Compound & System & Theory & Remark & Bader partial charge on selenium in the outermost atomic layer [e] & QTAIM charge of the Se atom in the third atomic layer [e] & Bader charge of Se in layer 5 [e] & Bader charge of the Se atom (in the seventh atomic layer) [e] \\
\hline
bare InP(001)(2×4) mixed-dimer surface & neutral Se atom on P's site, 2.77 nm² cell & r²SCAN+rVV10 & the reference's carrier lies at the surface, so it depends on that one's depth & -0.82 & -0.92 & -0.88 & -0.88 \\